Relaxed structures from a DFT study of a Si vacancy near the interface of Al2O3 on Si(001)

They can include metastable forms and reference structures, such as a clean host or a free molecule. Learned potentials proposed many of the starting structures, and made any amorphous part.

A periodic cell (Al54H4O93Si103), relaxed in r2SCAN:
254
Lattice="10.8885 0 0 0 10.8885 0 0.0498 0.3116 31.9149" pbc="T T T"
O 9.795 1.699 0.002
O 1.527 4.294 0.115
O 4.068 7.108 0.167
Si 6.067 10.457 0.542
Si 8.427 2.606 0.582
Si 0.291 5.327 0.58
Si 5.149 5.938 0.569
Si 10.758 0.468 0.721
Si 7.811 8.801 0.72
Si 2.625 3.219 0.757
Si 3.082 8.278 0.768
Si 6.952 1.366 1.903
Si 9.628 4.185 1.923
Si 1.431 7.01 1.904
Si 6.863 6.99 1.878
Si 1.485 1.578 2.01
Si 4.176 4.362 2.05
Si 4.364 9.703 2.039
Si 9.565 9.742 1.977
Si 5.622 2.879 3.214
Si 8.286 5.623 3.208
Si 2.9 0.181 3.281
Si 0.101 8.377 3.309
Si 8.297 0.196 3.449
Si 0.071 2.884 3.389
Si 2.773 5.686 3.385
Si 5.607 8.296 3.411
Si 4.251 1.549 4.611
Si 6.981 4.251 4.622
Si 1.439 4.272 4.721
Si 4.194 6.984 4.738
Si 9.623 6.957 4.659
Si 1.484 9.78 4.699
Si 9.66 1.563 4.822
Si 6.958 9.658 4.753
Si 5.548 0.16 6.022
Si 2.914 2.918 5.959
Si 5.653 5.625 6.009
Si 2.8 8.342 6.038
Si 8.287 2.943 6.133
Si 0.055 5.587 6.107
Si 8.328 8.323 6.089
Si 0.194 0.297 6.203
Si 4.275 4.264 7.294
Si 6.901 1.518 7.387
Si 1.444 6.964 7.399
Si 4.167 9.682 7.371
Si 9.698 9.687 7.429
Si 6.937 7.004 7.471
Si 1.666 1.747 7.561
Si 9.545 4.344 7.609
Si 2.799 5.486 8.638
Si 2.866 0.147 8.743
Si 8.251 0.119 8.717
Si 5.535 2.884 8.713
Si 5.457 8.285 8.743
Si 0.118 8.298 8.818
Si 8.278 5.727 8.968
Si 1.673 3.52 9.38
Si 10.321 3.549 9.763
Si 4.29 1.408 10.066
Si 6.851 4.214 10.13
Si 4.076 6.873 10.08
Si 6.921 9.589 10.059
Si 1.436 9.729 10.094
Si 9.433 1.434 10.248
Si 9.86 6.972 10.414
Si 2.793 2.696 11.286
Si 2.677 8.24 11.403
Si 5.555 10.913 11.418
Si 5.49 5.584 11.453
Si 8.254 8.295 11.506
Si 10.89 10.984 11.515
Si 7.955 2.689 11.561
Si 9.556 4.18 12.309
Si 1.021 6.918 12.465
Si 4.033 4.169 12.618
Si 4.127 9.589 12.672
Si 1.41 1.478 12.772
Si 6.869 6.942 12.842
Si 6.64 1.393 12.95
Si 9.445 9.716 12.921
Si 2.569 5.522 13.784
Si 10.798 2.945 13.892
Si 8.331 5.499 14.019
Si 2.83 10.947 14.044
Si 10.802 8.24 14.124
Si 5.468 8.355 14.121
Si 5.289 2.866 14.16
Si 8.059 0.145 14.335
Si 3.999 6.877 15.142
Si 1.343 4.178 15.272
Si 1.389 9.628 15.327
Si 9.459 1.685 15.445
Si 6.843 4.159 15.378
Si 4.026 1.449 15.561
Si 9.525 6.87 15.619
Si 6.694 9.638 15.739
Si 0.392 0.581 16.346
Si 2.073 2.268 16.51
Si 5.627 5.811 16.504
Si 2.614 8.077 16.575
Si 0.449 5.767 16.719
Si 7.915 2.725 16.983
Si 7.884 8.024 17.003
Si 5.549 0.424 17.081
O 1.5 6.98 17.145
O 6.72 6.852 17.218
O 6.931 1.376 17.472
H 4.891 5.147 17.603
O 3.569 8.645 17.737
H 0.049 0.318 17.775
O 2.126 2.353 18.176
O 0.385 5 18.169
O 8.233 3.361 18.413
O 8.455 8.656 18.381
O 5.161 0.376 18.72
Al 1.027 3.614 19.216
O 1.484 10.025 19.236
Al 1.591 0.85 19.253
Al 7 0.876 19.382
Al 3.723 8.252 19.411
O 8.762 0.59 19.564
O 2.476 4.656 19.558
O 5.428 7.62 19.562
O 0.319 2.037 19.667
Al 1.145 6.04 19.706
O 5.389 4.705 19.782
O 7.906 5.61 19.831
Al 8.624 9.604 19.896
Al 6.242 6.154 19.994
O 2.236 7.465 19.967
Al 7.621 3.77 20.104
O 10.678 7.201 20.058
O 6.568 2.291 20.288
Al 0.85 8.775 20.32
O 6.888 10.148 20.283
Al 4.414 11.084 20.402
O 2.873 1.053 20.479
Al 3.883 4.424 20.544
Al 9.807 1.578 20.607
O 0.261 4.675 20.55
Al 9.111 6.625 20.674
O 4.261 9.385 20.673
O 10.159 9.623 20.772
Al 6.008 8.697 20.955
O 9.05 3.118 21.125
O 8.077 8.102 21.074
O 4.127 3.034 21.607
O 6.094 6.627 21.751
O 5.214 0.725 21.905
O 10.601 0.921 22.026
Al 2.807 1.903 22.038
Al 5.843 2.497 22.041
O 6.918 4.058 22.035
O 3.399 5.493 21.98
Al 10.437 4.439 22.126
O 1.376 9.204 22.084
O 9.075 5.685 22.208
O 1.523 3.113 22.366
Al 10.64 10.025 22.492
Al 4.647 6.463 22.726
O 6.211 9.137 22.722
O 7.359 1.665 22.881
Al 8.317 3.118 22.943
Al 8.205 8.443 22.875
Al 6.66 10.927 22.9
Al 2.175 4.642 22.967
O 0.718 5.602 23.041
Al 7.223 5.575 23.082
O 9.997 8.299 23.161
O 2.177 0.885 23.315
O 3.982 7.96 23.253
O 8.346 10.213 23.254
O 10.064 3.165 23.414
Al 2.426 8.769 23.39
Al 0.425 1.804 23.49
Al 10.908 6.99 23.937
O 7.654 7.149 23.95
O 5.297 2.731 23.962
O 5.488 5.572 23.962
O 10.76 10.813 24.229
O 7.958 4.35 24.296
Al 4.984 9.171 24.274
O 2.999 4.138 24.424
O 5.731 10.827 24.492
O 1.468 7.842 24.563
Al 4.763 4.209 24.699
O 3.2 9.75 24.718
Al 9.146 10.48 24.834
Al 2.149 0.445 25.076
Al 5.089 1.427 25.092
O 1.049 2.063 25.278
O 10.268 6.148 25.349
Al 8.882 5.054 25.588
Al 7.416 7.68 25.645
O 3.454 1.573 25.686
O 5.726 8.297 25.651
O 8.581 9.04 25.702
Al 2.333 3.154 25.847
O 8.564 0.603 26.189
Al 2.018 8.449 26.184
O 1.452 10.233 26.443
O 4.524 4.353 26.482
O 7.746 6.101 26.451
O 5.893 2.017 26.572
O 1.874 4.907 26.57
O 9.887 4.222 26.815
O 3.49 7.45 26.764
Al 0.299 5.747 26.91
Al 3.422 5.713 27.063
Al 7.378 1.379 27.194
O 0.814 7.525 27.17
Al 5.216 8.127 27.435
Al 8.254 9.762 27.364
O 2.772 2.89 27.734
Al 4.762 2.881 27.694
O 7.272 8.296 27.679
Al 0.441 10.871 27.764
Al 9.698 2.992 28.019
O 9.962 9.736 27.964
O 7.986 2.654 28.2
Al 7.645 6.597 28.181
O 7.084 10.896 28.236
O 5.683 6.553 28.28
O 10.648 1.533 28.355
O 4.723 9.434 28.418
Al 10.674 8.145 28.483
O 9.46 6.909 28.563
O 0.534 5.238 28.683
O 4.472 1.368 28.806
Al 1.933 4.207 28.849
O 3.348 5.287 28.845
Al 2.74 1.558 28.968
O 5.636 3.793 28.976
O 1.834 10.958 28.953
Al 5.497 10.765 29.159
O 7.994 5.236 29.315
Al 5.027 5.415 29.438
Al 7.319 3.648 29.562
O 9.937 3.527 29.707
Al 9.851 5.43 29.65
O 1.684 2.722 29.904
O 0.615 8.603 29.874
Al 10.893 2.093 30.204
Al 1.447 9.954 30.398
O 5.774 10.936 30.882
O 0.447 0.448 31.067
O 5.54 5.573 31.062
O 7.585 3.185 31.192
O 10.363 6.021 31.202
H 8.316 8.754 31.256
O 2.651 9.62 31.541
H 3.466 2.905 31.575

A periodic cell (Al54H4O93Si103, charge -2), relaxed in r2SCAN:
254
Lattice="10.8885 0 0 0 10.8885 0 0.0498 0.3116 31.9149" pbc="T T T"
O 1.517 4.231 0.023
O 4.088 7.052 0.126
Si 0.288 5.269 0.544
Si 6.044 10.399 0.511
Si 8.399 2.55 0.578
Si 5.159 5.88 0.569
Si 10.73 0.399 0.718
Si 2.616 3.171 0.723
Si 3.088 8.216 0.725
Si 7.777 8.726 0.672
Si 1.43 6.932 1.83
Si 6.907 1.3 1.867
Si 9.61 4.137 1.895
Si 6.861 6.929 1.886
Si 9.539 9.639 1.931
Si 1.463 1.534 1.973
Si 4.175 4.303 2.029
Si 4.347 9.65 2.009
Si 2.879 0.134 3.24
Si 5.613 2.816 3.225
Si 8.266 5.547 3.233
Si 0.071 8.23 3.243
Si 2.76 5.635 3.334
Si 8.244 0.099 3.376
Si 0.043 2.832 3.358
Si 5.579 8.241 3.391
Si 4.202 1.511 4.607
Si 1.458 9.641 4.556
Si 9.581 1.474 4.712
Si 7.006 4.149 4.681
Si 1.423 4.248 4.67
Si 9.643 6.826 4.697
Si 4.167 6.926 4.706
Si 6.923 9.594 4.738
Si 0.122 0.117 5.954
Si 5.523 0.137 6
Si 2.794 2.843 5.955
Si 5.563 5.522 5.987
Si 8.299 8.232 6.048
Si 2.784 8.319 5.988
Si 8.434 2.886 6.204
Si 0.042 5.393 6.192
Si 6.876 1.523 7.34
Si 1.22 1.708 7.293
Si 4.125 4.229 7.328
Si 1.409 6.958 7.324
Si 4.1 9.709 7.346
Si 9.621 9.691 7.344
Si 6.974 6.812 7.389
Si 10.216 3.635 8.012
Si 2.652 0.254 8.635
Si 8.24 0.179 8.702
Si 5.489 2.897 8.685
Si 2.758 5.607 8.69
Si 0.053 8.327 8.699
Si 5.516 8.285 8.678
Si 8.427 5.389 8.751
Si 1.153 4.269 9.797
Si 9.559 1.755 9.873
Si 4.054 1.564 9.989
Si 4.11 6.977 10.047
Si 6.843 9.705 10.017
Si 1.353 9.753 10.047
Si 6.834 4.268 10.071
Si 9.534 7.012 10.055
Si 2.59 2.931 11.226
Si 5.468 0.225 11.323
Si 10.838 0.286 11.332
Si 0.037 5.663 11.344
Si 8.139 2.865 11.413
Si 5.494 5.65 11.422
Si 2.723 8.357 11.379
Si 8.175 8.369 11.422
Si 4.057 4.208 12.602
Si 4.151 9.728 12.644
Si 1.354 1.575 12.726
Si 9.505 4.328 12.665
Si 6.781 1.52 12.81
Si 1.351 6.99 12.757
Si 6.873 6.999 12.834
Si 9.495 9.775 12.778
Si 2.808 0.157 14.006
Si 10.809 2.984 14.018
Si 2.787 5.566 13.975
Si 5.375 2.905 14.104
Si 10.84 8.349 14.121
Si 5.495 8.457 14.078
Si 8.109 0.189 14.248
Si 8.245 5.6 14.204
Si 4.123 7.002 15.241
Si 1.408 4.233 15.336
Si 1.41 9.72 15.34
Si 4.064 1.509 15.527
Si 9.467 1.698 15.496
Si 6.775 4.222 15.497
Si 9.57 6.987 15.653
Si 6.741 9.706 15.698
Si 0.436 0.652 16.391
Si 2.131 2.326 16.542
Si 5.659 5.934 16.628
Si 2.646 8.174 16.592
Si 0.494 5.845 16.735
Si 7.914 2.76 17.012
Si 7.944 8.121 17.015
Si 5.559 0.452 17.064
O 1.547 7.056 17.165
O 6.823 6.924 17.307
O 6.935 1.405 17.502
H 0.151 0.373 17.834
H 4.862 5.401 17.752
O 3.564 8.748 17.789
O 2.169 2.389 18.22
O 0.423 5.074 18.197
O 8.485 8.764 18.402
O 8.24 3.366 18.46
O 5.173 0.393 18.725
Al 1.59 0.876 19.247
Al 1.055 3.646 19.22
O 1.48 10.049 19.292
Al 7 0.905 19.377
Al 3.71 8.292 19.44
O 8.764 0.624 19.598
O 2.498 4.689 19.586
O 5.408 7.632 19.608
O 0.33 2.077 19.684
Al 1.149 6.068 19.722
O 5.428 4.7 19.83
O 7.913 5.629 19.859
Al 8.628 9.653 19.925
Al 6.251 6.175 20.013
O 2.235 7.491 20.004
Al 7.601 3.789 20.125
O 10.679 7.224 20.091
O 6.564 2.297 20.319
O 6.89 10.186 20.324
Al 4.422 0.228 20.4
Al 0.843 8.796 20.351
O 2.875 1.072 20.487
Al 9.817 1.615 20.619
Al 3.902 4.436 20.563
O 0.275 4.696 20.565
Al 9.111 6.647 20.696
O 4.263 9.421 20.697
O 10.151 9.638 20.81
Al 6.003 8.734 20.966
O 8.066 8.119 21.09
O 9.054 3.148 21.153
O 4.125 3.046 21.629
O 6.105 6.614 21.781
O 5.203 0.74 21.928
O 10.597 0.942 22.043
Al 2.804 1.909 22.047
O 3.404 5.502 21.998
Al 5.841 2.504 22.063
O 6.918 4.059 22.059
Al 10.429 4.446 22.129
O 1.367 9.219 22.115
O 9.078 5.703 22.229
O 1.515 3.117 22.371
Al 10.632 10.045 22.516
Al 4.651 6.468 22.747
O 6.201 9.143 22.738
O 7.361 1.67 22.902
Al 8.201 8.447 22.89
Al 6.656 10.935 22.903
Al 8.318 3.123 22.961
Al 2.172 4.645 22.968
O 0.717 5.606 23.055
Al 7.218 5.58 23.094
O 9.99 8.304 23.186
O 2.173 0.899 23.331
O 3.976 7.963 23.265
O 8.341 10.218 23.258
O 10.064 3.18 23.436
Al 2.422 8.772 23.408
Al 0.426 1.822 23.502
O 5.295 2.73 23.977
O 5.48 5.573 23.989
Al 10.899 6.987 23.951
O 7.646 7.153 23.962
O 10.747 10.822 24.244
O 7.949 4.35 24.307
Al 4.979 9.178 24.281
O 2.995 4.114 24.413
O 5.731 10.83 24.505
O 1.462 7.841 24.575
Al 4.749 4.205 24.71
O 3.2 9.762 24.72
Al 9.131 10.49 24.842
Al 2.141 0.451 25.091
Al 5.077 1.425 25.103
O 1.043 2.067 25.291
O 10.249 6.145 25.36
Al 8.873 5.045 25.6
O 3.445 1.575 25.714
Al 7.4 7.673 25.657
O 5.709 8.286 25.652
O 8.548 9.05 25.702
Al 2.316 3.172 25.863
O 8.559 0.621 26.183
Al 2.001 8.432 26.202
O 7.722 6.084 26.449
O 1.435 10.216 26.44
O 4.484 4.336 26.49
O 1.854 4.926 26.507
O 5.881 2.018 26.576
O 9.875 4.203 26.818
O 3.471 7.428 26.771
Al 0.289 5.724 26.916
Al 3.378 5.692 27.081
Al 7.364 1.373 27.192
O 0.801 7.507 27.176
Al 5.188 8.098 27.427
Al 8.23 9.744 27.372
Al 4.727 2.861 27.695
O 7.263 8.27 27.679
O 2.729 2.903 27.762
Al 0.422 10.839 27.774
Al 9.691 2.963 28.02
O 9.938 9.706 27.956
O 7.975 2.641 28.2
Al 7.627 6.568 28.182
O 7.058 10.878 28.213
O 5.662 6.533 28.276
O 10.623 1.494 28.357
O 4.696 9.424 28.377
O 9.453 6.861 28.529
Al 10.648 8.116 28.482
O 0.54 5.204 28.677
O 4.438 1.345 28.781
O 3.323 5.272 28.867
O 1.822 10.92 28.939
Al 2.708 1.53 28.966
O 5.611 3.773 28.963
Al 1.918 4.179 28.973
Al 5.465 10.742 29.142
O 7.98 5.207 29.303
Al 5.013 5.396 29.445
Al 7.289 3.626 29.564
Al 9.837 5.39 29.64
O 9.939 3.5 29.699
O 1.653 2.656 29.929
O 0.592 8.576 29.861
Al 10.852 2.043 30.233
Al 1.439 9.916 30.396
O 5.745 10.897 30.846
O 5.569 5.528 31.048
O 0.428 0.389 31.052
O 7.576 3.132 31.168
O 10.359 5.995 31.168
H 8.238 8.66 31.195
H 3.473 2.869 31.539
O 2.688 9.551 31.469
O 9.816 1.944 31.885

A periodic cell (Al54H4O93Si103, charge +2), relaxed in HSE06:
254
Lattice="10.8885 0 0 0 10.8885 0 0.0498 0.3116 31.9149" pbc="T T T"
O 9.723 1.695 0.013
O 1.443 4.254 0.127
O 4.012 7.11 0.158
Si 0.222 5.302 0.548
Si 5.093 5.94 0.533
Si 6.003 10.435 0.507
Si 8.363 2.595 0.552
Si 10.69 0.475 0.673
Si 2.559 3.193 0.73
Si 3.015 8.271 0.739
Si 7.737 8.777 0.675
Si 1.368 6.977 1.835
Si 6.859 1.352 1.851
Si 9.546 4.179 1.892
Si 6.789 6.99 1.858
Si 9.496 9.723 1.898
Si 1.419 1.564 1.982
Si 4.118 4.354 1.999
Si 4.302 9.692 2.013
Si 2.835 0.175 3.245
Si 5.527 2.855 3.174
Si 8.197 5.605 3.177
Si 0.027 8.34 3.198
Si 10.886 2.874 3.33
Si 2.712 5.676 3.314
Si 8.201 0.155 3.354
Si 5.533 8.286 3.384
Si 4.156 1.544 4.606
Si 6.875 4.235 4.576
Si 1.38 4.265 4.632
Si 9.544 6.973 4.573
Si 1.425 9.702 4.574
Si 9.56 1.52 4.685
Si 4.104 6.973 4.68
Si 6.878 9.657 4.709
Si 0.042 0.16 5.994
Si 5.492 0.176 5.994
Si 2.777 2.925 5.965
Si 8.226 2.887 6.029
Si 0.05 5.635 5.978
Si 5.495 5.575 5.955
Si 8.242 8.298 6.02
Si 2.747 8.356 5.987
Si 1.494 1.478 7.287
Si 4.143 4.243 7.329
Si 9.569 4.314 7.341
Si 6.853 6.926 7.327
Si 1.402 6.99 7.343
Si 4.111 9.702 7.33
Si 6.838 1.538 7.366
Si 9.611 9.665 7.352
Si 8.212 0.132 8.665
Si 5.464 2.887 8.705
Si 2.749 5.578 8.657
Si 0.048 8.322 8.718
Si 5.465 8.299 8.697
Si 2.746 0.152 8.755
Si 8.215 5.59 8.76
Si 1.349 4.204 9.955
Si 4.124 1.514 10.051
Si 6.822 4.23 10.069
Si 4.111 6.923 10.067
Si 9.555 7.001 10.067
Si 1.391 9.654 10.096
Si 6.845 9.657 10.057
Si 9.387 1.324 10.292
Si 2.675 2.819 11.341
Si 10.893 5.57 11.329
Si 5.507 0.166 11.373
Si 5.51 5.608 11.441
Si 2.754 8.274 11.422
Si 8.189 8.317 11.449
Si 8.139 2.895 11.477
Si 0.071 10.999 11.514
Si 4.108 4.175 12.655
Si 9.536 4.289 12.728
Si 4.17 9.669 12.675
Si 1.395 1.524 12.839
Si 1.373 6.896 12.756
Si 6.798 1.455 12.856
Si 6.88 6.956 12.86
Si 9.482 9.671 12.868
Si 2.798 5.5 14.006
Si 5.403 2.86 14.147
Si 10.823 2.931 14.075
Si 10.87 8.248 14.147
Si 5.514 8.412 14.108
Si 2.854 10.982 14.062
Si 8.254 5.567 14.229
Si 8.134 0.144 14.291
Si 4.136 6.952 15.252
Si 1.43 9.656 15.345
Si 1.427 4.173 15.369
Si 9.481 1.649 15.527
Si 6.804 4.18 15.512
Si 4.087 1.461 15.559
Si 9.586 6.932 15.676
Si 6.748 9.676 15.721
Si 0.44 0.575 16.401
Si 2.137 2.258 16.57
Si 5.681 5.889 16.639
Si 2.665 8.124 16.608
Si 0.509 5.793 16.763
Si 7.929 2.717 17.041
Si 7.968 8.096 17.022
Si 5.587 0.43 17.103
O 1.551 7.015 17.112
O 6.847 6.901 17.235
O 6.96 1.371 17.49
H 0.115 0.255 17.815
H 4.911 5.333 17.766
O 3.592 8.695 17.777
O 2.179 2.334 18.218
O 0.432 5.031 18.198
O 8.264 3.365 18.445
O 8.52 8.752 18.373
O 5.183 0.372 18.719
Al 1.615 0.844 19.311
Al 1.051 3.621 19.263
O 1.488 10.027 19.259
Al 7.025 0.876 19.427
Al 3.743 8.252 19.445
O 8.781 0.601 19.596
O 2.492 4.656 19.6
O 5.443 7.606 19.584
O 0.337 2.039 19.666
O 5.396 4.706 19.813
Al 1.164 6.039 19.775
O 7.916 5.61 19.856
Al 8.647 9.621 19.93
O 2.249 7.469 19.974
Al 6.254 6.146 20.052
O 10.695 7.196 20.092
Al 7.637 3.774 20.15
O 6.579 2.299 20.299
Al 0.86 8.777 20.348
O 6.905 10.146 20.288
Al 4.442 11.085 20.423
O 2.901 1.046 20.51
Al 9.831 1.588 20.629
Al 3.9 4.421 20.586
O 0.267 4.668 20.571
Al 9.124 6.621 20.706
O 4.291 9.388 20.682
O 10.175 9.622 20.794
Al 6.031 8.697 20.97
O 9.067 3.118 21.145
O 8.088 8.104 21.076
O 4.142 3.026 21.629
O 6.109 6.629 21.783
O 5.245 0.724 21.911
O 10.63 0.919 22.03
O 6.936 4.057 22.042
O 3.414 5.493 22.01
Al 2.82 1.905 22.064
Al 5.859 2.496 22.063
O 1.384 9.196 22.101
Al 10.451 4.434 22.154
O 9.091 5.679 22.227
O 1.543 3.119 22.38
Al 10.65 10.025 22.512
O 6.231 9.137 22.729
Al 4.662 6.465 22.756
O 7.372 1.669 22.896
Al 8.214 8.443 22.885
Al 6.678 10.928 22.911
Al 8.334 3.117 22.96
Al 2.185 4.643 22.989
O 0.73 5.604 23.049
Al 7.236 5.571 23.1
O 10.004 8.3 23.172
O 8.361 10.215 23.247
O 2.177 0.88 23.319
O 3.994 7.965 23.256
O 10.08 3.155 23.426
Al 2.437 8.765 23.403
Al 0.434 1.789 23.507
Al 10.917 6.993 23.945
O 5.303 2.731 23.963
O 5.502 5.563 23.977
O 7.666 7.146 23.953
O 10.755 10.821 24.235
O 7.974 4.348 24.3
Al 4.991 9.175 24.275
O 2.999 4.153 24.454
O 5.744 10.824 24.491
O 1.479 7.838 24.571
Al 4.771 4.203 24.708
O 3.213 9.752 24.712
Al 9.145 10.474 24.833
Al 2.164 0.433 25.073
Al 5.098 1.421 25.084
O 1.06 2.046 25.288
O 10.285 6.147 25.355
Al 8.89 5.067 25.584
Al 7.414 7.682 25.643
O 5.726 8.294 25.645
O 3.465 1.563 25.666
O 8.578 9.037 25.694
Al 2.351 3.126 25.842
O 8.558 0.584 26.193
Al 2.02 8.437 26.192
O 7.749 6.105 26.44
O 1.464 10.221 26.435
O 4.535 4.348 26.484
O 5.891 2.005 26.566
O 1.871 4.871 26.641
O 9.882 4.232 26.812
O 3.49 7.437 26.751
Al 0.29 5.752 26.922
Al 3.441 5.707 27.057
Al 7.368 1.361 27.186
O 0.819 7.522 27.185
Al 5.215 8.119 27.42
Al 8.251 9.758 27.35
O 2.799 2.863 27.703
Al 4.765 2.87 27.684
O 7.268 8.294 27.668
Al 0.432 10.87 27.728
O 9.962 9.735 27.949
Al 9.681 2.99 27.99
O 7.978 2.643 28.178
Al 7.639 6.596 28.163
O 7.077 10.884 28.234
O 10.647 1.539 28.314
O 5.683 6.547 28.262
O 4.71 9.417 28.403
Al 10.662 8.145 28.481
O 9.45 6.907 28.551
Al 1.928 4.212 28.737
O 0.514 5.237 28.69
O 4.468 1.356 28.799
O 3.351 5.277 28.83
Al 2.741 1.552 28.941
O 1.81 10.965 28.942
O 5.632 3.782 28.968
Al 5.481 10.749 29.128
O 7.984 5.23 29.293
Al 5.026 5.404 29.409
Al 7.317 3.64 29.529
Al 9.829 5.42 29.619
O 9.909 3.508 29.689
O 1.683 2.737 29.845
O 0.567 8.61 29.891
Al 10.908 2.096 30.124
Al 1.405 9.967 30.374
O 5.718 10.904 30.861
O 0.405 0.478 31.037
O 5.51 5.588 31.042
O 7.532 3.188 31.172
O 10.292 6.004 31.19
H 8.219 8.699 31.219
H 3.398 2.869 31.562
O 2.579 9.642 31.553
